With r²SCAN on r²SCAN+rVV10 geometries, we obtain for 2H-WS2 (P63/mmc) with 12.5% of the W atoms replaced by Nb (2.3×10²¹ cm⁻³) (bulk layered phase, periodic dopants (q = 0), cell fixed to the undoped r2SCAN+rVV10 lattice) (remark: not checked against measurements) a Δ(EV − EF) due to SOC for the undoped host with rigid bands at the same hole concentration p of -0.058 eV. With HSE06, we obtain for polar orthorhombic (Pca21) HfO2 with Sc on 12.5% of the cation sites and F on 6.25% of the anion sites (stress-free, one quasi-random Hf28Sc4O60F4 cell) (remark: not checked against measurements) a mean high-frequency relative permittivity of 4.28. With LAK on r²SCAN geometries, we obtain for an In atom (bonded to 6 O; 3.59 Å from the defect) at an O vacancy (charge 0; the missing O was bonded to 2 In and 1 Ga; nearest metals In at 1.7 Å, In at 1.8 Å, Ga at 2.2 Å, Ga at 2.9 Å and In at 3.4 Å) in low-density amorphous InGaZnO4 (5.24 g/cm³) (remark: such values missed their lab check, which had only other elements; a learned potential made the glass; the sign means little, as η is near 1) a nuclear quadrupole interaction constant C_Q(¹¹⁵In) of 230 MHz. Calculations on an oxidative-addition intermediate in the homogeneous gas reaction between Ir(CH2CHCH2)(CO)2 and H2 that produces IrH2(CH2CHCH2)(CO)2 (singlet, both breaking and forming bonds present) with ωB97X-D3(BJ) yield a length of the H-H bond cleaved in the reaction of 0.84 Å, a Mayer bond order of the breaking H–H bond of 0.71, an internuclear distance R(Ir–H) for the shorter bond formed on going from reactants to products of 1.85 Å, an Ir–H bond order (Mayer) for the shorter of the bonds formed in the reaction of 0.27, a bond distance d_Ir–H of the longer bond created by the reaction of 1.87 Å and a MBO of the longer Ir–H bond formed by the reaction of 0.26. With rev-vdW-DF2//r²SCAN+rVV10, we obtain for an inhibitor layer of (tert-butyl)(dimethylamino)dimethylsilane (bound by SiMe2(tBu)(NMe2) + H* → SiC6H15* + C2H7N) on methyl-functionalized amorphous SiO2 (model of SiOCH) with 2.8 Si-CH3/nm² and 1.4 OH/nm² (A = 1.45 nm² per cell) (remark: r2SCAN+rVV10 missed its lab check on layers' densities and losses; one more molecule would fit; one patch of a glass that a learned potential made; the slab may have a lower form) a differential reaction energy per molecule between coverages of 0 and 0.7 nm⁻² of -1.02 eV and a differential reaction energy per molecule between coverages of 0.7 and 1.4 nm⁻² of -0.24 eV. With ωB97M-V without VV10//ωB97X-D3(BJ), we obtain for gaseous ZrCl (name: zirconium monochloride) (remark: not checked against measurements; a ground state's spin is unsure) a rotationally averaged electronic polarisability in the static limit of 17.8 Å³. Calculations on the etch step CH3Cl(g) → CH3 (on 1 Si) + Cl (on 1 Si) (CH3Cl breaking its C-Cl bond) on (010)-oriented NiSi with a bare surface (Pnma axes, b shorter than a and c) (surface area of 1.13 nm² per cell) with RPBE//r²SCAN+rVV10 (remark: not checked against measurements; the surface is metastable, as it has a lower form) yield a reactant adsorption energy before reaction (negative means binding) of 0.07 eV and an energy change from the separated reactants to the product of -2.11 eV. With HSE06 (partly with r²SCAN force constants) + T-matrix and Boltzmann transport, we obtain for a scandium-on-silicon substitution (Sc_Si) in β-silicon nitride (P63/m, No. 176) (net charge -1 per defect, number density 1 x 10^20/cm^3, scattering by free charge carriers excluded) (remark: the same calculation in r2SCAN missed its lab check on dopants that give free carriers; the defect's scattering is probably a little low; this method makes the pure crystal's conductivity far too high) an average phonon-defect scattering rate at 2 THz due to force-constant changes only of 1.3 ns⁻¹, an average phonon-defect scattering rate at 3 THz due to force-constant changes only of 18 ns⁻¹, an average phonon-defect scattering rate at 4 THz due to force-constant changes only of 37 ns⁻¹, an average phonon-defect scattering rate at 6 THz due to force-constant changes only of 200 ns⁻¹, an average phonon-defect scattering rate at 8 THz due to force-constant changes only of 170 ns⁻¹ and an average phonon-defect scattering rate at 12 THz due to force-constant changes only of 110 ns⁻¹. Calculations on the gas-phase dissociative ionization e⁻ + Cu(nacnac)(NH3) → Cu(NH3) + nacnac⁺ (rearranged) + 2 e⁻ (nacnac: N,N'-dimethyl-2,4-pentanediiminato) with r²SCAN-D4//ωB97X-D3(BJ) (remark: not checked against measurements) yield a 0 K thermochemical threshold energy of 8.31 eV. With ωB97M(2) with measured sublimation enthalpies, we obtain for the reaction 4/3 RuOF4(g) + 2/3 Si2H6(g) → Ru(s) + 1/3 RuO4(g) + 4/3 SiF4(g) + 2 H2(g) (remark: the same calculation in ωB97M-V missed its lab check) a ΔH(298 K) of reaction of -12.41 eV. Calculations on the reaction NiCp(NO)(g) + 7/2 SiH2I2(g) → NiSi2(s) + CpH(g) + 3/2 SiI2(g) + 1/2 N2(g) + H2O(g) + 4 HI(g) with optB88-vdW//rev-vdW-DF2 (remark: this method missed its lab check, putting depositions too far uphill) yield a ΔE_elec of reaction of 1.10 eV, a reaction Gibbs energy at 200 °C with all gaseous species at partial pressures of 1 bar of -1.18 eV, a reaction Gibbs energy at 300 °C with all gaseous species at partial pressures of 1 bar of -1.64 eV and a reaction Gibbs energy at 400 °C with all gaseous species at partial pressures of 1 bar of -2.10 eV. Calculations on L12 Al3Lu (Pm-3m) with r2SCAN (remark: not checked against measurements) yield a squared intraband plasma frequency in energy units, ħ²ω_p² of 38.6 eV².